## an adlayer of Cp on Si-terminated TaSi2(10-12), 2.04 nm² cell
r²SCAN+rVV10//rev-vdW-DF2 results
remark: not checked against measurements; the surface itself rearranges
mean formation energy per adsorbate (5.4 per nm², against CH4(g) and H2(g)): 6.66 eV

## atomic F adlayer on Co/Si-terminated CoSi<sub>2</sub>(110), surface cell area 1.21 nm²
r²SCAN+rVV10//rev-vdW-DF2 results
remark: not checked against measurements; the surface itself rearranges
mean formation energy per adsorbate (9.9 per nm², against F2(g)): -4.03 eV
mean formation energy per adsorbate (13.2 per nm², against F2(g)): -3.95 eV

## an adlayer of Cp on Al-terminated θ-CuAl2(001), 1.46 nm² cell
rev-vdW-DF2 results
remark: not checked against measurements
mean formation energy per adsorbate (0.7 per nm², against CH4(g) and H2(g)): 4.99 eV
mean formation energy per adsorbate (1.4 per nm², against CH4(g) and H2(g)): 5.02 eV
mean formation energy per adsorbate (2.1 per nm², against CH4(g) and H2(g)): 5.02 eV
mean formation energy per adsorbate (2.7 per nm², against CH4(g) and H2(g)): 5.00 eV
mean formation energy per adsorbate (3.4 per nm², against CH4(g) and H2(g)): 5.29 eV
mean formation energy per adsorbate (4.1 per nm², against CH4(g) and H2(g)): 5.45 eV

## adlayer of MeCp on Al/Sc-terminated Al3Sc(111), surface cell area 2.03 nm²
r²SCAN+rVV10//rev-vdW-DF2 results
remark: not checked against measurements
mean formation energy per adsorbate (0.5 per nm², against CH4(g) and H2(g)): 5.69 eV
mean formation energy per adsorbate (1.0 per nm², against CH4(g) and H2(g)): 5.75 eV
mean formation energy per adsorbate (1.5 per nm², against CH4(g) and H2(g)): 5.80 eV
mean formation energy per adsorbate (2.0 per nm², against CH4(g) and H2(g)): 5.88 eV

## NH* on Si-terminated PtSi(011) (axis setting b < a < c), surface cell area 1.58 nm²
r²SCAN+rVV10//rev-vdW-DF2 results
remark: not checked against measurements; the surface itself rearranges; at best metastable in rev-vdW-DF2; lies above a mixture of thinner and denser layers in rev-vdW-DF2; may be far too high, as forms that rebuild the surface were set aside
mean formation energy per adsorbate (12.7 per nm², against NH3(g) and H2(g)): 0.44 eV

## adsorbed CH<sub>3</sub>C layer on N-terminated ε-phase TaN(10-11), surface cell area 1.12 nm²
rev-vdW-DF2 results
remark: not checked against measurements; the surface itself rearranges; at best metastable in rev-vdW-DF2; a forced packing, past saturation
mean formation energy per adsorbate (12.5 per nm², against CH4(g) and H2(g)): 2.85 eV

## CHC/Rh(211), surface cell area 1.07 nm²
r²SCAN+rVV10//rev-vdW-DF2 results
remark: the surface itself rearranges; the slab's lower magnetic state isn't used
mean formation energy per adsorbate (8.4 per nm², against CH4(g) and H2(g)): 2.67 eV
mean formation energy per adsorbate (9.4 per nm², against CH4(g) and H2(g)): 2.81 eV
mean formation energy per adsorbate (11.2 per nm², against CH4(g) and H2(g)): 3.21 eV

## adlayer of WCp on Si-terminated tetragonal WSi2(112), surface cell area 1.24 nm²
r²SCAN+rVV10//rev-vdW-DF2 results
remark: not checked against measurements
mean formation energy per adsorbate (0.8 per nm², against W(s), CH4(g) and H2(g)): 4.37 eV
mean formation energy per adsorbate (1.6 per nm², against W(s), CH4(g) and H2(g)): 4.38 eV
mean formation energy per adsorbate (2.4 per nm², against W(s), CH4(g) and H2(g)): 4.45 eV
mean formation energy per adsorbate (3.2 per nm², against W(s), CH4(g) and H2(g)): 4.48 eV
mean formation energy per adsorbate (4.0 per nm², against W(s), CH4(g) and H2(g)): 5.08 eV

## adlayer of CHC on Al-terminated γ-TiAl(110), surface cell area 1.37 nm²
r²SCAN+rVV10//rev-vdW-DF2 results
remark: not checked against measurements; the surface itself rearranges; at best metastable in rev-vdW-DF2; the slab's lower magnetic state isn't used
mean formation energy per adsorbate (11.7 per nm², against CH4(g) and H2(g)): 3.42 eV

## adlayer of IrCp on Ir(211), surface cell area 1.09 nm²
RPBE//rev-vdW-DF2 results
remark: not checked against measurements
mean formation energy per adsorbate (0.9 per nm², against Ir(s), CH4(g) and H2(g)): 5.22 eV
mean formation energy per adsorbate (1.8 per nm², against Ir(s), CH4(g) and H2(g)): 5.35 eV
mean formation energy per adsorbate (2.7 per nm², against Ir(s), CH4(g) and H2(g)): 5.71 eV
mean formation energy per adsorbate (3.7 per nm², against Ir(s), CH4(g) and H2(g)): 6.29 eV

## atomic N adlayer on the Sc/Si-terminated ScSi(010) surface (c < a < b), surface cell area 1.16 nm²
r²SCAN+rVV10//rev-vdW-DF2 results
remark: not checked against measurements; the surface itself rearranges; lies above a mixture of thinner and denser layers in rev-vdW-DF2; the thin slab's top layer has slid
mean formation energy per adsorbate (12.0 per nm², against N2(g)): -1.43 eV

## N(CH<sub>3</sub>)<sub>2</sub>* adlayer on β-Mo<sub>2</sub>N(001) (Mo/N termination), surface cell area 1.08 nm²
r²SCAN+rVV10//rev-vdW-DF2 results
remark: not checked against measurements; at best metastable in rev-vdW-DF2; a forced packing, past saturation
mean formation energy per adsorbate (7.4 per nm², against CH4(g), NH3(g) and H2(g)): 2.39 eV

## NiSi(111) slab with Ni/Si termination and a CHC adsorbate layer, surface cell area 1.16 nm²
r²SCAN+rVV10//rev-vdW-DF2 results
remark: not checked against measurements
mean formation energy per adsorbate (0.9 per nm², against CH4(g) and H2(g)): 3.21 eV

## IrAl(110) slab with Al/Ir termination and an Al(CH<sub>3</sub>) adsorbate layer, surface cell area 1.02 nm²
rev-vdW-DF2 results
remark: not checked against measurements; the surface itself rearranges; a forced packing, past saturation
mean formation energy per adsorbate (10.8 per nm², against Al(s), CH4(g) and H2(g)): -0.08 eV

## an adlayer of acac on Ru(10-15), 1.35 nm² cell, acac: acetylacetonate
optB88-vdW//rev-vdW-DF2 results
remark: not checked against measurements
mean formation energy per adsorbate (0.7 per nm², against CH4(g), H2O(g) and H2(g)): 2.78 eV
mean formation energy per adsorbate (1.5 per nm², against CH4(g), H2O(g) and H2(g)): 2.86 eV
mean formation energy per adsorbate (2.2 per nm², against CH4(g), H2O(g) and H2(g)): 3.01 eV
mean formation energy per adsorbate (3.0 per nm², against CH4(g), H2O(g) and H2(g)): 3.30 eV
mean formation energy per adsorbate (4.4 per nm², against CH4(g), H2O(g) and H2(g)): 3.91 eV

## layer of adsorbed CH<sub>3</sub>O on aluminum-terminated Al<sub>3</sub>Ta (110), surface cell area 1.4 nm²
optB88-vdW//rev-vdW-DF2 results
remark: not checked against measurements
mean formation energy per adsorbate (0.7 per nm², against CH4(g), H2O(g) and H2(g)): -0.57 eV
mean formation energy per adsorbate (2.9 per nm², against CH4(g), H2O(g) and H2(g)): -0.65 eV
mean formation energy per adsorbate (4.3 per nm², against CH4(g), H2O(g) and H2(g)): -0.58 eV
mean formation energy per adsorbate (5.7 per nm², against CH4(g), H2O(g) and H2(g)): -0.53 eV
mean formation energy per adsorbate (7.2 per nm², against CH4(g), H2O(g) and H2(g)): -0.45 eV
mean formation energy per adsorbate (8.6 per nm², against CH4(g), H2O(g) and H2(g)): -0.38 eV

## I/MoSi<sub>2</sub>(110) (atomic adlayer, tetragonal substrate, Mo/Si termination), surface cell area 1.25 nm²
optB88-vdW//rev-vdW-DF2 results
remark: not checked against measurements
mean formation energy per adsorbate (0.8 per nm², against I2(g)): -1.80 eV
mean formation energy per adsorbate (1.6 per nm², against I2(g)): -1.81 eV
mean formation energy per adsorbate (2.4 per nm², against I2(g)): -1.80 eV
mean formation energy per adsorbate (3.2 per nm², against I2(g)): -1.82 eV
mean formation energy per adsorbate (4.0 per nm², against I2(g)): -1.82 eV
mean formation energy per adsorbate (4.8 per nm², against I2(g)): -1.83 eV

## C<sub>2</sub>H<sub>5</sub>/Co(0001), surface cell area 0.85 nm²
RPBE//rev-vdW-DF2 results
remark: not checked against measurements
mean formation energy per adsorbate (9.4 per nm², against CH4(g) and H2(g)): 3.00 eV

## CH<sub>2</sub>CHCH<sub>2</sub>/Mo(321), surface cell area 1.11 nm²
rev-vdW-DF2 results
mean formation energy per adsorbate (6.3 per nm², against CH4(g) and H2(g)): 2.32 eV
mean formation energy per adsorbate (7.2 per nm², against CH4(g) and H2(g)): 2.52 eV

## layer of adsorbed OH on aluminum-terminated Al<sub>3</sub>Ti (110), surface cell area 1.4 nm²
rev-vdW-DF2 results
remark: not checked against measurements; lies above a mixture of thinner and denser layers in rev-vdW-DF2
mean formation energy per adsorbate (2.1 per nm², against H2O(g) and H2(g)): -1.32 eV
mean formation energy per adsorbate (4.3 per nm², against H2O(g) and H2(g)): -1.32 eV

## layer of F adatoms on Si-terminated IrSi (011) (axes b < a < c), surface cell area 1.57 nm²
r²SCAN+rVV10//rev-vdW-DF2 results
remark: not checked against measurements; the surface itself rearranges; at best metastable in rev-vdW-DF2; may be far too high, as forms that rebuild the surface were set aside
mean formation energy per adsorbate (12.7 per nm², against F2(g)): -3.71 eV

## NH<sub>2</sub>-covered Si-terminated TiSi(210) surface (cell axes b < c < a), surface cell area 0.97 nm²
RPBE//rev-vdW-DF2 results
remark: not checked against measurements
mean formation energy per adsorbate (1.0 per nm², against NH3(g) and H2(g)): -0.27 eV
mean formation energy per adsorbate (4.1 per nm², against NH3(g) and H2(g)): -0.17 eV
mean formation energy per adsorbate (6.2 per nm², against NH3(g) and H2(g)): 0.00 eV
mean formation energy per adsorbate (8.2 per nm², against NH3(g) and H2(g)): 0.06 eV
mean formation energy per adsorbate (12.3 per nm², against NH3(g) and H2(g)): 0.37 eV
mean formation energy per adsorbate (13.3 per nm², against NH3(g) and H2(g)): 0.43 eV

## an adlayer of Cp on Si/Ti-terminated C54-TiSi2(131) (axes a < b < c), 1.11 nm² cell
RPBE//rev-vdW-DF2 results
remark: not checked against measurements; a forced packing, past saturation
mean formation energy per adsorbate (4.5 per nm², against CH4(g) and H2(g)): 7.12 eV
mean formation energy per adsorbate (5.4 per nm², against CH4(g) and H2(g)): 7.69 eV

## N(CH<sub>3</sub>)<sub>2</sub> on CsCl-type RuSi(110) with mixed Ru/Si termination, surface cell area 0.97 nm²
rev-vdW-DF2 results
remark: not checked against measurements
mean formation energy per adsorbate (1.0 per nm², against CH4(g), NH3(g) and H2(g)): 1.49 eV
mean formation energy per adsorbate (2.1 per nm², against CH4(g), NH3(g) and H2(g)): 1.45 eV
mean formation energy per adsorbate (3.1 per nm², against CH4(g), NH3(g) and H2(g)): 1.54 eV
mean formation energy per adsorbate (4.1 per nm², against CH4(g), NH3(g) and H2(g)): 1.53 eV
mean formation energy per adsorbate (5.1 per nm², against CH4(g), NH3(g) and H2(g)): 1.75 eV

## an adlayer of atomic Nb on Si-terminated NbSi2(10-12), 1.53 nm² cell
RPBE//rev-vdW-DF2 results
remark: not checked against measurements; the surface itself rearranges; at best metastable in rev-vdW-DF2; lies above a mixture of thinner and denser layers in rev-vdW-DF2; may be far too high, as forms that rebuild the surface were set aside
mean formation energy per adsorbate (11.7 per nm², against Nb(s)): 0.27 eV

## C<sub>2</sub>H<sub>5</sub>/Ni(111), surface cell area 0.85 nm²
optB88-vdW//rev-vdW-DF2 results
remark: not checked against measurements
mean formation energy per adsorbate (1.2 per nm², against CH4(g) and H2(g)): 1.11 eV
mean formation energy per adsorbate (2.4 per nm², against CH4(g) and H2(g)): 1.13 eV
mean formation energy per adsorbate (3.5 per nm², against CH4(g) and H2(g)): 1.14 eV
mean formation energy per adsorbate (4.7 per nm², against CH4(g) and H2(g)): 1.16 eV
mean formation energy per adsorbate (5.9 per nm², against CH4(g) and H2(g)): 1.25 eV
mean formation energy per adsorbate (7.1 per nm², against CH4(g) and H2(g)): 1.37 eV

## CH<sub>2</sub>CHCH<sub>2</sub> on Ni-terminated delta-Ni<sub>2</sub>Si(100), cell setting b < a < c, surface cell area 1.05 nm²
RPBE//rev-vdW-DF2 results
remark: not checked against measurements
mean formation energy per adsorbate (6.7 per nm², against CH4(g) and H2(g)): 4.24 eV

## adlayer of iPr-amd on Si-terminated NiSi2(111), 1.54 nm² cell, iPr-amd: N,N'-diisopropylacetamidinate
optB88-vdW//rev-vdW-DF2 results
remark: not checked against measurements
mean formation energy per adsorbate (0.7 per nm², against CH4(g), NH3(g) and H2(g)): 5.15 eV
mean formation energy per adsorbate (1.3 per nm², against CH4(g), NH3(g) and H2(g)): 5.11 eV
mean formation energy per adsorbate (2.0 per nm², against CH4(g), NH3(g) and H2(g)): 5.45 eV
mean formation energy per adsorbate (2.6 per nm², against CH4(g), NH3(g) and H2(g)): 5.70 eV

## atomic iodine overlayer on the platinum (111) surface, surface cell area 1.29 nm²
rev-vdW-DF2 results
mean formation energy per adsorbate (0.8 per nm², against I2(g)): -1.87 eV
mean formation energy per adsorbate (1.6 per nm², against I2(g)): -1.81 eV
mean formation energy per adsorbate (2.3 per nm², against I2(g)): -1.76 eV
mean formation energy per adsorbate (3.1 per nm², against I2(g)): -1.70 eV
mean formation energy per adsorbate (3.9 per nm², against I2(g)): -1.63 eV
mean formation energy per adsorbate (4.7 per nm², against I2(g)): -1.57 eV

## CoAl(110) slab with Al/Co termination and a CH<sub>3</sub>O adsorbate layer, surface cell area 0.91 nm²
rev-vdW-DF2 results
remark: not checked against measurements; the surface itself rearranges; the program warned about an electronic state
mean formation energy per adsorbate (12.1 per nm², against CH4(g), H2O(g) and H2(g)): 0.75 eV

## atomic F adlayer on N/Ti-terminated TiN(100), surface cell area 1.07 nm²
r²SCAN+rVV10//rev-vdW-DF2 results
remark: not checked against measurements; the surface itself rearranges; at best metastable in rev-vdW-DF2; may be far too high, as forms that rebuild the surface were set aside
mean formation energy per adsorbate (16.8 per nm², against F2(g)): -3.66 eV